DFT results

* β-Si3N4(0001) slab terminated by 6.0 NH2 and 6.0 NH per square nanometer of surface, C atom (in C2H6Ga; bonded to 3 H and Ga; one of 2 alike) of the adsorbed product of the step N-H* + GaMe3 → N-GaMe2* + CH4, adsorbate coverage of 0.67 per nm²: r²SCAN+rVV10 (remark: the product may have lower forms) d_C-H 1.09 Å, d_C-Ga 1.96 Å, vertical distance above the highest heavy atom of the adsorbate-free surface 2.8 Å
* free-standing Hf0.5Zr0.5O2 slab (parent phase: polar orthorhombic Pca21, orientation: (001), cation layers: 8), polar c axis, alternating Hf and Zr planes, relaxed in-plane lattice parameters, as-cut areas used, clean surfaces labeled by the as-cut polarization: r²SCAN+rVV10 (remark: not checked against measurements; the film left that phase as it relaxed, and what it became depends on the search) interplanar spacing of cation planes 7 and 8, indexed from the surface the polarization points toward 2.433 Å
* an extra Ru atom in amorphous Nb2O5, charge +4, mean over cells' lowest sites: r2SCAN (remark: a learned potential made the glass) Ru Bader charge 1.90 e, total magnetization 2 Bohr magnetons
* decomposition of SiH2N(CH3)2* to N(CH3)2* + SiH2* on the Si-terminated (10-11) facet of hexagonal-phase MoSi2: rev-vdW-DF2 (remark: further bonds break past the saddle) N-Si bond length in the transition state (breaking bond) 2.59 Å, modulus of the imaginary harmonic frequency of the transition structure on a rigid slab 65 1/cm, q_Bader(ads) at the TS -0.88 e, ZPE correction to the forward barrier -0.08 eV
* rupture of the Si–O linkage of Si(OH)2F-OSiH3 (a molecular model of SiO2) on attack by HF together with CH3COOH in water, microsolvated by 3 additional H2O, c(preassociated etchant) = 1 mol/L, associative path: PBE0-D3(BJ)/SMD//B3LYP-D4 (remark: this method missed its lab check) complexation free energy at 25 °C (reactant complex minus separated reactants) 14.4 kJ mol⁻¹, ΔG‡(TS1) vs. separated reactants (Si–F formation, 25 °C) 42.1 kJ mol⁻¹, relative Gibbs energy of intermediate 1 (adduct, 25 °C, separated reactants = 0) 16.5 kJ mol⁻¹, free energy of the hydrogen-transfer transition state TS2 with respect to the isolated reactants at 25 °C 29.6 kJ mol⁻¹, relative free energy at 25 °C of the adduct formed as the second intermediate, with the sum of the isolated reactants set to zero 32.1 kJ mol⁻¹, TS3 free energy vs. free reactants (Si-O bond rupture, 25 °C) 37.1 kJ mol⁻¹
* antipolar orthorhombic Pbca ZrO2 with a titanium cation fraction of 18.8%, fully relaxed, single Zr26Ti6O64 SQS: r2SCAN (remark: not checked against measurements) ΔE relative to the polar Pca2_1 phase 8.9 meV per formula unit
* surface reaction MoO2Cl_ads → MoOCl_ads + O_ads on single-crystal Mo(321): RPBE//rev-vdW-DF2 (remark: this method puts whole depositions too far uphill) reaction energy for separately adsorbed reactants and products -0.55 eV
* hydroxylated monoclinic ZrO2(-111), with 4.5 bridging OH per nm², Zr atom (in C7H12NOZr; bonded to O, N and 5 C, and to 2 O of the surface) of the adsorbed product of the step O-Zr(C5H5)(NMe2)2* + H2O → O-Zr(C5H5)(NMe2)(OH)* + HNMe2 (earlier: ZrCp(NMe2)3 binds at O-H and loses NMe2 as HNMe2), coverage 0.75 per nm²: PBEsol ΔSCF on r²SCAN+rVV10 geometries (remark: its lab check passed, but had no case like this; the product may have lower forms; less sure for a transition metal in a compound) Zr 3d5/2 core-level shift with respect to the substrate line -0.17 eV
* Ca2MgPd2 intermetallic (Immm, #71), r2SCAN-relaxed structure, a < b < c: HSE06 + Boltzmann transport with a constant relaxation time (remark: the same calculation in r2SCAN missed its lab check on Hall coefficients for a constant mean free path; the mean Hall coefficient's sign depends on the scattering that is assumed) 295 K ordinary Hall coeff. (low field, B along a, − for electrons, + for holes) -0.341 ×10⁻¹⁰ m³/C, ordinary R_H at 295 K (H ∥ b, low-field limit, negative if electron-like) -1.01 ×10⁻¹⁰ m³/C, low-field ordinary R_H (295 K, H ∥ c) 0.040 ×10⁻¹⁰ m³/C, ordinary R_H at 295 K (low-field limit, directional average, negative if electron-like) -0.436 ×10⁻¹⁰ m³/C
* oxygen vacancy in low-density amorphous InGaZnO4 (5.24 g/cm³), N = 168 atoms, sample 2: HSE06 (relaxed in HSE06) + transition-state theory with r²SCAN prefactors (remark: a learned potential made the glass; not checked against measurements) E_a(D) of the defect (q = +2, 100–400 °C) 1.51 eV, log₁₀(D₀ / cm² s⁻¹) for charge state +2, 100–400 °C -2.3
* diamond cubic silicon, silicon–tin defect pair (Si(i)–Sn(Si)), spin state with total moment 1 μB for defect charge +1 and 0 μB for defect charge 0, metastable form of the defect at charge +1: HSE06 (remark: one charge is never the lowest (negative U); it has rearranged away from the named sites; the pair isn't bound at some charges) ΔQ in the one-dimensional configuration coordinate diagram (+1/0) 8.86 amu^½ Å, largest single-atom relaxation between charge states +1 and 0 1.30 Å
* amorphous In-Zn oxide (In:Zn = 2:1), In atom (neighbours O at 2.04, 2.06, 2.14, 2.15 and 2.41 Å; nearest metal In at 3.07 Å; 5.38 Å from the defect) at an O vacancy (charge +1; the missing O was bonded to 4 In; nearest metals In at 2.0 Å, In at 2.3 Å, In at 2.4 Å, In at 2.8 Å and Zn at 3.7 Å): r2SCAN (remark: a learned potential made the glass; the structure isn't a minimum in HSE06; it may ionize in a larger cell; this form is never the stable one in HSE06) atomic s spin population ρ_s in the PAW sphere 0.003 electrons, p component of the local spin magnetization in the PAW sphere 0.001 electrons, d-orbital spin population in the atom's PAW sphere 0.000 electrons
* diamond (carbon), substitutional platinum impurity (Pt(C)): DD-RSH-CAM (remark: a charge may not be stable) lowest stable charge state q -2 e
* amorphous In-Ga-Zn oxide (In:Ga:Zn = 1:4:1), Ga atom (with a share of the trapped electrons; neighbours O at 1.90, 1.91 and 1.98 Å; nearest metal Ga at 2.67 Å; 1.31 Å from the defect) at an O vacancy (charge 0; the missing O was bonded to 1 In and 2 Ga; nearest metals Ga at 1.3 Å, Ga at 1.7 Å, In at 2.5 Å, Ga at 3.1 Å and Ga at 3.4 Å): r2SCAN (remark: a learned potential made the glass) number of s electrons gained within the atom's sphere on introducing the defect 0.12
* threefold-coordinated Si atom (Si_3≡Si•) near the interface of HfO2/SiO2 on Si(001), 0.7 Å above the lower Si(001)/SiO2 interface, in the Si, interface 4: HSE06 (remark: one site in one model; one charge is only metastable; this method failed its lab check) thermodynamic charge-state transition energy (+1/0) from the top of the silicon valence band -0.08 eV, trap depth below the Si conduction band, +1/0 transition 1.20 eV, +1/0 CTL referenced to the VBM of amorphous HfO2 3.14 eV, E_CBM(a-HfO2) − ε(+1/0) 2.41 eV, +1/0 CTL referenced to the VBM of amorphous SiO2 3.70 eV, E_CBM(a-SiO2) − ε(+1/0) 3.77 eV
* cyclo[C(CH2CH3)(SiI3)CHCHCHCH] adsorbed on Ru/Si-terminated CsCl-type RuSi(110): rev-vdW-DF2 shortest I–Ru bond length between adsorbate and surface 2.81 Å, longest carbon-carbon bond length in the adsorbate 1.54 Å, length of the C–Si bond in the adsorbed state 1.94 Å, maximum Si-I bond length within the adsorbate 2.55 Å
* the gas-phase reaction As(NHMe)3 → As(NHMe)2 + NHMe: ωB97M-V//PBE0-D3(BJ) (remark: not checked against measurements) BDE_298 269.3 kJ mol⁻¹, reaction Gibbs energy, Δ_rG, at T = 298 K and p = 1 bar 213 kJ mol⁻¹, reaction Gibbs energy, Δ_rG, at T = 500 K and p = 1 bar 175 kJ mol⁻¹, reaction Gibbs energy, Δ_rG, at T = 700 K and p = 1 bar 137 kJ mol⁻¹
* gas-phase dissociative ionization e⁻ + SiH2(NEtMe) → SiH(NEtMe) + H⁺ + 2 e⁻: B2GP-PLYP-D3(BJ)//ωB97X-D3(BJ) (remark: not checked against measurements) thermochemical onset at 0 K 15.71 eV
* α-titanium silicon carbide, monocrystalline with (11-20) top facet, current flow along [1-100], zero surface specularity: r²SCAN + a Boltzmann size-effect model (remark: not checked against measurements; its bulk resistivity comes from a calculation that missed its lab check) film resistivity ρ at t = 5 nm, T = 295 K 32.6 μΩ·cm, film resistivity ρ at t = 10 nm, T = 295 K 25.3 μΩ·cm, film resistivity ρ at t = 20 nm, T = 295 K 21.2 μΩ·cm
* TiAlN2 (I41/amd), interstitial O, most stable site, O takes a site of N and pushes that atom out, O next to 2 Al and 3 Ti and 1 N, host N displaced off the lattice sites, O taken from H2O with release of H2: r²SCAN+rVV10 on rescaled r²SCAN geometries (remark: not checked against measurements) E_sol (no ZPE) 2.95 eV, solution energy including r2SCAN zero-point energy 2.74 eV
* Br⁺ + W + 2e⁻ channel in the electron ionization of gas-phase WBr: CCSD(T)//ωB97X-D3(BJ) (remark: not checked against measurements; includes a large, rough spin-orbit shift; a ground state's spin is unsure) thermochemical onset at 0 K 15.20 eV
* gas-phase dissociative ionization e⁻ + Si(OMe)2(OtBu) → Si(OMe)2⁺ + OtBu + 2 e⁻: B2GP-PLYP-D3(BJ)//ωB97X-D3(BJ) (remark: not checked against measurements) thermochemical onset at 0 K 11.38 eV
* amorphous In-Ga-Zn oxide (In:Ga:Zn = 2:1:3), O atom (bonded to 1 In and 3 Zn at 1.99 to 2.17 Å), defect-free, quenched sample 2: r2SCAN (remark: such values missed their lab check; a learned potential made the glass) nuclear quadrupole coupling constant C_Q of ¹⁷O 3.16 MHz, EFG asymmetry parameter η 0.46
* amorphous Si28B24N54C8H10 cell representing SiBCN with 8 at.% H, reaction Si-C + HF → Si-F + H-C of one molecule with one Si-C bond, at a representative 2.01 Å Si–C bond, with the attacked Si coordinated by 2 N and 2 C, and the leaving C by 4 Si at 91°, 115° and 117° to that bond: r²SCAN+rVV10 (remark: the glass is a bond-switching model; this glass's gap and easiest reactions may be those of defects) theoretical zone-centre energy gap of the cell prior to the molecule's arrival 2.25 eV
* adsorbed Si atom on Ca-terminated CaSi(010) (CrB type), lowest-energy termination, no surface reconstruction: r2SCAN (remark: not checked against measurements; uses lower magnetic states in which it wasn't relaxed) effective attempt frequency ν* (Vineyard) for migration along [001] 6.0 THz, size of the imaginary frequency along the reaction coordinate at the transition state, migration along [001] 2.8 THz
* the reaction Zn(C2H5)F* → ZnF* + C2H5* on Ir(111): RPBE//rev-vdW-DF2 (remark: this method puts whole depositions too far uphill) reaction energy for separately adsorbed reactants and products -0.71 eV
* one layer of pseudomorphic Ru on Cu(111): RPBE (remark: the added element's arrangement is assumed) WF 5.30 eV
* gas-phase electron-impact dissociative ionization e + AlCl(OH)2 → Al(OH)2⁺ + Cl + 2e: r²SCAN-D4//ωB97X-D3(BJ) (remark: not checked against measurements; a structure keeps a stray imaginary mode) thermochemical onset at 0 K 12.42 eV
* gas-phase dissociative electron attachment e⁻ + ZrCpMe2 → ZrCpMe⁻ + CH3: B2GP-PLYP-D3(BJ)//ωB97X-D3(BJ) (remark: not checked against measurements; a ground state's spin is unsure) thermochemical onset at 0 K 2.56 eV
* ZrPtGe (zirconium platinum germanide) (Pnma, #62), r²SCAN meta-GGA geometry, axes labelled c, a, b from longest to shortest: PBEsol (remark: its Fermi surface is small, so slight doping could change this greatly) average carrier speed at the Fermi level 3.16 ×10⁵ m/s
* gas-phase dissociative ionization e⁻ + RuCp(allyl)(CO) → Ru(allyl)(CO)⁺ + Cp + 2 e⁻: ωB97M-V//ωB97X-D3(BJ) (remark: not checked against measurements) thermochemical onset at 0 K 11.25 eV
* isolated neutral Sc–Cu atom pair, lowest-energy state found, μ > 0 for Cu(δ+) polarity: scalar-relativistic r²SCAN permanent dipole moment (PDM) at R = 1.1 Å -5.63 D, permanent dipole moment (PDM) at R = 1.2 Å -5.31 D, permanent dipole moment (PDM) at R = 1.3 Å -5.06 D, permanent dipole moment (PDM) at R = 1.4 Å -4.97 D, permanent dipole moment (PDM) at R = 1.5 Å -4.97 D, permanent dipole moment (PDM) at R = 1.6 Å -5.04 D